Simulation summary

When NbTiC2 (space group P4/mmm) (on the lattice of ZrTiC2) is calculated with LDA, the density of electronic states g(E) within roughly 0.2 eV on either side of the Fermi level is 0.341 states/eV per atom and the average vF is 5.999 10⁵ m/s. We ran rVV10 on TaNb2MoCo2 (space group Fmm2) and found that its density of electronic states g(E) within roughly 0.2 eV on either side of the Fermi level is 0.989 states/eV per atom. When trigonal MoTa2W3 (space group P-3m1, #164) is calculated with r2SCAN+SOC, the density of electronic states g(E) within roughly 0.2 eV on either side of the Fermi level is 0.401 states/eV per atom. We ran optB88-vdW on 4H-silver ((0001) in-plane biaxial strain of +2%) and found that its density of electronic states g(E) within roughly 0.2 eV on either side of the Fermi level is 0.274 states/eV per atom, its average vF is 13.88 10⁵ m/s and its average in-plane stress (tensile positive) is 3.503 GPa. We ran LDA (VWN) on CrNbC2 (space group Pmm2) and found that its density of electronic states g(E) within roughly 0.2 eV on either side of the Fermi level is 0.798 states/eV per atom and its average vF is 2.599 10⁵ m/s. We ran r2SCAN on tetragonal NbRuRhAl (space group P4mm, #99) and found that its density of electronic states g(E) within roughly 0.2 eV on either side of the Fermi level is 0.601 states/eV per atom, its average vF is 4.304 10⁵ m/s, its isotropically averaged Drude plasma energy is 4.853 eV, its ωp (basal plane) is 5.047 eV, its Drude plasma energy ħω_p along the c axis is 4.440 eV and its direction-averaged ρλ is 10.95 10⁻¹⁶ Ω m². When cubic Hf3Au (space group Pm-3n, #223) is calculated with r2SCAN, the density of electronic states g(E) within roughly 0.2 eV on either side of the Fermi level is 0.841 states/eV per atom. We ran r2SCAN+SOC on monoclinic Ta2Nb7 (space group C2/m, #12) ((100) in-plane biaxial strain of -2%) and found that its density of electronic states g(E) within roughly 0.2 eV on either side of the Fermi level is 1.399 states/eV per atom.